Formula & Space group & Case & expt. & Functional & Remark & Result \\
\hline
CdSe & Fm-3m, #225 & - & CdSe (cadmoselite, wurtzite type, P63mc): density 5.66 g/cm³ (X-ray density) & PBEsol & - & cell length a 5.627 Å; ρ_calc 7.133 g cm⁻³; average nearest-neighbor distance 2.814 Å; shortest Cd–X distance (X in the first shell) 2.814 Å; distance from cadmium to the furthest atom in its first coordination sphere 2.814 Å \\
Ga2In2NAs3 & Cm, #8 & - & - & PET-OMAD-S (machine-learned potential) & - & bulk modulus B 71 GPa \\
L12 SnPd3 & Pm-3m, #221 & +0.75% (111) biaxial strain & - & r²SCAN & - & lowest q = 0 optical phonon frequency ν_opt (minus sign if imaginary) 100.4 cm^-1 \\
rhombohedral NiF3 & R-3c & - & - & PET-OMat-S (machine-learned potential) & - & cell volume per atom 11.7 A^3/atom \\
Cd3S2Te & Imm2, #44 & - & - & PET-OMAD-S (machine-learned potential) & - & enthalpy of formation -0.53 eV per atom \\
hcp Ba & P63/mmc & started as Cmcm & - & r²SCAN & doubtful & ⟨vF⟩ 2.397 10⁵ m/s \\
WMgBa2O6 & Fm-3m, #225 & lattice parameters set to Ba2CdWO6 values & unstrained WMgBa2O6 (complex perovskite, Fm-3m): static permittivity 19 (at microwave frequency) & r²SCAN & - & ε(0) 42.0 \\
ZnMgSSe & R3m, #160 & under an applied pressure of 1 GPa & - & LDA & - & calculated band gap Eg 1.47 eV \\
Ca5As5P3 & Cm, #8 & - & - & PET-OMAD-S+D3(BJ) (machine-learned potential) & - & enthalpy of formation -0.91 eV per atom \\
YCoC2 & Amm2 & - & - & PET-OMAD-S (machine-learned potential) & without LO-TO splitting & highest-frequency Γ mode without LO–TO splitting 1302 cm^-1 \\
Hg3SSe2 & C2/c & - & - & r²SCAN & - & ρ_calc 7.838 g cm⁻³; average nearest-neighbor distance 2.431 Å; cell length a 7.413 Å; cell length b 13.42 Å; c lattice constant 7.377 Å; conventional-cell β 113.9 ° \\
ordered Ta0.5Nb0.5Bi & Pmm2, #25 & -1% (010) biaxial strain & - & r²SCAN & - & cell volume per atom 22.8 A^3/atom \\